compound, method, ground-state multiplicity
gaseous NiCpCl, ωB97M-V//ωB97X-D3(BJ), 3